Computed values

amorphous InGaZnO_x (In/Ga/Zn molar ratio 5/1/6), O atom (bonded to 2 In and 2 Zn; 3.47 Å from the defect) at an O vacancy holding one H (charge +1; as H on metal; the missing O was bonded to 2 In and 1 Ga; nearest metals Ga at 1.8 Å, In at 2.5 Å, In at 2.5 Å, Zn at 3.2 Å and In at 3.6 Å)
functional: DFT (r2SCAN)
remark: such values missed their lab check; a learned potential made the glass
NQCC C_Q for ¹⁷O: 4.32 MHz
asymmetry parameter of the nuclear quadrupole interaction: 0.38

amorphous Ga2O3, O atom (bonded to 3 Ga at 1.84 to 2.02 Å), defect-free, quenched sample 5
functional: HSE06 on r²SCAN geometries
remark: such values missed their lab check; a learned potential made the glass
NQCC C_Q for ¹⁷O: 5.99 MHz

amorphous InGaZnO_x (In/Ga/Zn molar ratio 4/1/1), O atom (bonded to 3 In at 2.12 to 2.20 Å), pristine, quenched model 5
functional: DFT (r2SCAN)
remark: such values missed their lab check; a learned potential made the glass
NQCC C_Q for ¹⁷O: 3.25 MHz
asymmetry parameter of the nuclear quadrupole interaction: 0.60

amorphous InGaZnO_x (In/Ga/Zn molar ratio 3/2/1), O atom (bonded to 1 Ga and 2 Zn; 3.01 Å from the defect) at interstitial H (charge -1; as H on metal; nearest metals Zn at 1.6 Å, In at 1.9 Å, In at 2.8 Å, Ga at 3.1 Å and In at 3.4 Å)
functional: LAK on r²SCAN geometries
remark: such values missed their lab check; a learned potential made the glass; usually not the lowest form at this charge; includes a lasting rearrangement of the glass
NQCC C_Q for ¹⁷O: 3.91 MHz